Simulation summary

adsorbate-free Co(0001) surface, ordered monolayer of the thiol C12H23F3S (R-SH → RS* + ½ H2, R = 12,12,12-trifluorododecyl), packing density 3.81 molecules/nm², 1 per supercell; optB88-vdW on rev-vdW-DF2 geometries (remark: not checked against measurements; uncertain by about 0.2 μB); change in the ferromagnetic slab's spin moment on coating -0.5 μB per molecule